Computed values

Within TASK, Sr2SnTe3 (Immm, No. 71) is found to have a theoretical direct band gap of 1.793 eV.
ordered PbBrI0.25Cl0.75 (Cm, No. 8) was studied in r2SCAN+rVV10, where its me* equals 0.65 mₑ.
BeO (F-43m, No. 216) (-1.5% biaxial strain parallel to (001)) was studied in WC, where its strain energy Es equals 3.608 meV/atom and its mean in-plane stress σ∥ (positive = tensile) equals -5.588 GPa.
ZrNH (F-43m, No. 216) was studied in PET-OMAD-S (machine-learned potential) (remark: without LO-TO splitting), where its maximum zone-center phonon frequency (no LO-TO splitting) equals 1151 cm⁻¹.
Co2PdPtNi8 (C2/m) was studied in r2SCAN+rVV10 (remark: doubtful: the cells may be in different spin or electronic states, so their differences needn't come from the stated change), where its mixing enthalpy with respect to Cmmm CoPdNi4 and Cmmm CoPtNi4 equals -1.077 meV/atom.
Ge2C3 (I-4m2, No. 119) was studied in GFN1-xTB (tight binding), where its cell volume per atom equals 10.8 Å^3/atom.
Within r2SCAN, RhSn2 (I4/mcm) (on the lattice of CoSn2) is found to have a ρ × λ parallel to the c axis of 19.35 10⁻¹⁶ Ω m².
Within SevenNet-0 (machine-learned potential), SrCa2N2 (P-3m1, No. 164) is found to have an E_form of -0.69 eV per atom.
AuMgCuZn (F-43m, No. 216) (lattice parameters set to AuAgCuZn values) was studied in MS2, where its DOS near EF (about ±0.2 eV) equals 0.256 states/eV per atom and its ⟨vF⟩ equals 12.78 10⁵ m/s.
AuCoPd2As2 (P-4m2, No. 115) was studied in r2SCAN, where its cell volume per atom equals 15.9 Å^3/atom.
ScPd2Cu (I4/mmm, No. 139) was studied in PBEsol, where its ρλ figure of merit for basal-plane transport equals 17.60 10⁻¹⁶ Ω m², its ρ × λ parallel to the c axis equals 9.542 10⁻¹⁶ Ω m², its ν (Hill average) equals 0.331, its longitudinal wave speed cL in a polycrystal equals 5.073 km s⁻¹, its transverse acoustic velocity vT in polycrystalline form equals 2.547 km s⁻¹ and its ΘD (elastic) equals 346.2 K.
Mg3Cd2HgSe6 (P3m1, No. 156) was studied in PET-MAD-S 1.6 (machine-learned potential), where its stiffness matrix element C44 equals 15.10 GPa, its ν (Hill average) equals 0.342, its longitudinal wave speed cL in a polycrystal equals 3.812 km s⁻¹, its transverse acoustic velocity vT in polycrystalline form equals 1.866 km s⁻¹ and its ΘD (elastic) equals 206.2 K.
Within PBEsol, ordered MgHf0.5Zr1.5In3 (I4mm, No. 107) (at a pressure of 4.5 GPa) is found to have a cell volume per atom of 20.4 Å^3/atom.
Within r2SCAN+D3(BJ), Al2SiSe (I-42d, No. 122) is found to have a cell volume per atom of 23.1 Å^3/atom.
Within PBEsol, Ag2Ni3Zn (P4/mmm) (remark: without LO-TO splitting) is found to have a maximum zone-center phonon frequency (no LO-TO splitting) of 260 cm⁻¹.
ordered Mg0.5Cd0.5Mn2Te3 (P3m1, No. 156) was studied in r2SCAN (remark: not the ground state), where its largest atomic spin magnetic moment equals 4.644 μB.